Calculated properties

Compound	Case	Functional	Remark	Infrared intensity gained (per cell, as that of one line of the same height) [km/mol]
dimerized Ge(100)-(2×1) slab with one Ge–OH and one Ge–H bond per dimer (all Ge–OH on the same side of the row)	gain peak (mostly the O-H stretch of weakly hydrogen-bonded OH bonded to Ge; the higher in wavenumber of 2 such) in the infrared difference spectrum (after less before, reacting groups only, field normal to the surface, 20 cm-1 line width) of the step O-H* + SiMe3(NMe2) → O-SiMe3* + HNMe2, A_cell = 1.3 nm²	r²SCAN+rVV10	not checked against measurements; the product may have lower forms	14
surface-hydroxylated α-Al2O3(0001) with bridge-bonded OH at an areal density of 15.3 nm⁻²	gain peak (mostly the O-H stretch of OH bonded to two Al) in the infrared difference spectrum (after less before, reacting groups only, field normal to the surface, 20 cm-1 line width) of the step O-SiMe3* + TiCl4 → O-TiCl3* + SiMe3Cl (earlier: SiMe3(NMe2) binds at O-H and loses NMe2 as HNMe2), A_cell = 1.4 nm²	r²SCAN+rVV10	not checked against measurements; the product may have lower forms	13
clean Si(001)-2×1	gain peak (mostly the Si-H stretch of SiH bonded to three Si) in the infrared difference spectrum (after less before, reacting groups only, field normal to the surface, 20 cm-1 line width) of the step SiH4(g) → SiH3* + H* (at neighbouring atoms of two dimers in one row (bare Si and bare Ge)), 2.4 nm² cell	r²SCAN+rVV10	not checked against measurements; the product may have lower forms	11
clean Ir(111)	gain peak (mostly the bend of CH bonded to two C, Ir and Ru) in the infrared difference spectrum (after less before, reacting groups only, field normal to the surface, 20 cm-1 line width) of the step Ru(EtCp)2 → C14H17Ru* + H* (Ru(EtCp)2 dissociates at a C-H bond of an ethyl's CH3), A_cell = 1.0 nm²	r²SCAN+rVV10	not checked against measurements; the product may have lower forms	1.1
α-cristobalite SiO2(101) surface with 4.9 single silanol groups per nm²	gain peak (mostly the bend of OH bonded to Si) in the infrared difference spectrum (after less before, reacting groups only, field normal to the surface, 20 cm-1 line width) of the step O-H* + HfCp(NMe2)3 → O-Hf(NMe2)3* + CpH, A_cell = 1.6 nm²	r²SCAN+rVV10	not checked against measurements; the product may have lower forms	25
β-Si3N4(0001) with 6.0 NH2/nm² and 6.0 NH/nm²	gain peak (mostly the antisymmetric N-H stretch of weakly hydrogen-bonded NH2 bonded to Hf and Si) in the infrared difference spectrum (after less before, reacting groups only, field normal to the surface, 20 cm-1 line width) of the step N-HfCl3* + N2H4 → N-HfCl2(NHNH2)* + HCl (earlier: HfCl4 binds at N-H and loses Cl as HCl), A_cell = 1.5 nm²	r²SCAN+rVV10	not checked against measurements; the product may have lower forms	10
Mo(110) with 0.5 ML O in threefold hollows, (2×1)	gain peak (mostly the scissor of NH2 bonded to Mo and N) in the infrared difference spectrum (after less before, reacting groups only, field normal to the surface, 20 cm-1 line width) of the step N2H4 → NHNH2* + H* (N2H4 dissociates at a bond to H), A_cell = 1.1 nm²	r²SCAN+rVV10	not checked against measurements; the product may have lower forms	18
amorphous InGaZnO4 slab bearing 6.9 OH per square nanometer of surface	gain peak (mostly the antisymmetric C-H stretch of CH3 bonded to Si) in the infrared difference spectrum (after less before, reacting groups only, field normal to the surface, 20 cm-1 line width) of the step O-H* + SiMe3(NMe2) → O-SiMe3* + HNMe2, A_cell = 1.2 nm²	r²SCAN+rVV10	not checked against measurements; one small patch, and a learned potential made the glass; the product may have lower forms	9.5
clean Cu(110)	gain peak (mostly the symmetric C-H stretch of CH3 bonded to N) in the infrared difference spectrum (after less before, reacting groups only, field normal to the surface, 20 cm-1 line width) of the step SiMe3(NMe2) → SiMe3* + NMe2*, A_cell = 1.1 nm²	r²SCAN+rVV10	not checked against measurements; the product may have lower forms	21
bare MgO(100) surface	gain peak (mostly the rock of CH3 bonded to N; the higher in wavenumber of 2 such) in the infrared difference spectrum (after less before, reacting groups only, field normal to the surface, 20 cm-1 line width) of the step SiMe3(NMe2) → SiMe3* + NMe2*, A_cell = 1.4 nm²	r²SCAN+rVV10	not checked against measurements; the product may have lower forms	5.2